When an O atom (bonded to 2 In and 2 Zn; 3.45 Å from the defect) at an O vacancy (charge 0; the missing O was bonded to 1 In, 1 Ga and 1 Zn; nearest metals In at 1.6 Å, Ga at 1.7 Å, Zn at 1.8 Å, In at 3.7 Å and Zn at 4.0 Å) in low-density non-crystalline InGaZnO4 (mass density 4.75 g/cm³) is calculated with LAK on r2SCAN geometries (remark: such values missed their lab check; a learned potential made the glass), the C_Q (e²qQ/h) of ¹⁷O is 1.81 MHz.